DFT results

According to MACE-MPA-0 (machine-learned potential), Cr$_{4}$FeRu$_{3}$N$_{2}$ (I4/mmm) has a K$_{0}$ of 237 GPa. According to PBE+U, Na$_{2}$CuTiS$_{4}$ (P-6m2) has a near-Fermi-level density of states (DOS, window half-width ≈ 0.4 eV) of 0.543 states/eV per atom. In the lab, bulk GeBi2Te4 (R-3m) shows a band gap of 0.23 eV. At the LDA+SOC level, a 2D sheet of GeBi$_{2}$Te$_{4}$ (R-3m) (1-layer) shows a theoretical lowest direct bandgap of 0.527 eV. At the PBE+D3(BJ) level, a 2D sheet of TaMoSe$_{4}$ (Cm) (1-layer) shows a work function Φ of 5.37 eV. According to r2SCAN, Zn substituting for Mg (8-fold site) in Li4Mg3Cd (R-3m) (1 in 12) has a lattice parameter a of 4.724 Å, a lattice constant c of 23.16 Å, an average distance from the dopant site to its 8 nearest neighbors of 2.804 Å and a change in cell volume per atom of -2.232 %. At the r²SCAN+rVV10 level, a 2D sheet of CdCl2-type cobaltous chloride (2-layer-thick film) shows a cleaving energy of 0.24 J/m². According to PET-OMat-S (machine-learned potential), neutral antisite Ti on the Ir sublattice (site 2 of 2) in Ti$_{6}$Ir$_{7}$Al$_{16}$ (Fm-3m) (29-site supercell, all Δμ = 0 relative to the elemental phases) has a formation enthalpy of 3.27 eV. At the MACE-MPA-0 (machine-learned potential) level, In$_{2}$GaAlSb$_{4}$ (P3m1) (remark: without LO-TO splitting) shows a maximum zone-center phonon frequency (no LO-TO splitting) of 286 1/cm. According to PBE, the (11-20) surface of ScNb (P-6m2) (slab thickness = 7.7 Å) has an average distance from each atom to its closest neighbor of 2.793 Å, a distance between the top and bottom atomic planes of the slab of 6.378 Å and a min. internuclear distance of 2.506 Å. According to PBEsol, SnScInSe$_{4}$ (F222) has a near-Fermi-level density of states (DOS, window half-width ≈ 0.4 eV) of 0.256 states/eV per atom. At the HSE06 level, S substituting for P in CdPSe3 (R-3) (12.5% S) shows a theoretical energy separation between the highest filled and lowest empty states of 0.906 eV, a total magnetic moment per cell of 1 Bohr magnetons and a maximum spin magnetic moment on a single atom of 0.166 Bohr magnetons. According to PBEsol, Al$_{4}$N$_{3}$F$_{3}$ (C2) has a min. internuclear distance of 1.844 Å.